First-principles data

As2Co2Rb (space group I4/mmm, tetragonal), with the lattice vectors of CsCo2As2
functional: AM05
DOS within ~0.2 eV of EF: 0.575 states/eV per atom

Al4Ba (space group I4/mmm, tetragonal), under uniaxial strain of -0.75% in the [001] direction
functional: DFT (r2SCAN)
DOS within ~0.2 eV of EF: 0.262 states/eV per atom
strain energy per atom: 0.452 meV/atom
uniaxial stress (+ tensile, − compressive): -0.730 GPa

MnPdTe2 (space group P-3m1, trigonal)
functional: DFT-PBEsol
DOS within ~0.2 eV of EF: 0.529 states/eV per atom
DOS spin polarization near EF: 13.40 %
maximum local spin moment: 3.494 μ_B

OsO2 (space group P42/mnm)
functional: DFT-PBE
DOS within ~0.2 eV of EF: 0.467 states/eV per atom